Simulation summary

We ran r²SCAN+rVV10 on the reaction NH3(g) → NH2* + H* (dissociative adsorption; NH2 goes to the Si atom and H to the C atom) at an atom of a step's edge and a top atom bonded to it (bare C and bare Si) on 4H-SiC(0001) with bilayer-height steps and H termination away from the reaction site (cell cross-section 2.62 nm² parallel to the surface) and found that its zero-point correction to the activation barrier (from the adsorbed state) is -0.15 eV, its zero-point correction to the transition-state energy (relative to the separated reactants) is 0.00 eV, its zero-point correction to the adsorption energy before reaction is 0.16 eV and its zero-point correction to the reaction energy (from the separated reactants to the product) is 0.09 eV.

We ran r²SCAN+rVV10 on planar-constrained hexagonal h-GaN with 25% of the cations replaced by Sc (epitaxial constraint: wurtzite-phase (0001), biaxial strain -3%, single quasirandom configuration, Ga36Sc12N48) (remark: not checked against measurements) and found that its lattice constant a is 3.169 Å and its lattice constant c is 5.492 Å.

We ran BEEF-vdW on rescaled rev-vdW-DF2 geometries on Al in place of one Si atom 3.5 Å below the Ni-terminated δ-Ni2Si(100) surface (axes b < a < c) (remark: the same calculation in rev-vdW-DF2 missed its lab check on pure metals; the clean slab may be magnetic) and found that its substitution energy (Al taken from solid Al, Si returned to solid Si) is 0.08 eV.

We ran B2GP-PLYP-D3(BJ)//ωB97X-D3(BJ) on the gas-phase dissociative ionization e⁻ + GeH3Ph → GeH2Ph⁺ + H + 2 e⁻ (remark: not checked against measurements) and found that its thermochemical threshold energy at 0 K is 10.15 eV.